Simulation summary

HfZrO4 [Pc], La on Zr's site next to Ta on Hf's site, an ordered alloy by DFT-r2SCAN => metastable (-1/-2) CTL above the VBM 4.31 eV, metastable (-2/-3) CTL above the VBM 4.35 eV
Ge5Te4S [Imm2] by r2SCAN+rVV10 => E_f -0.04 eV/atom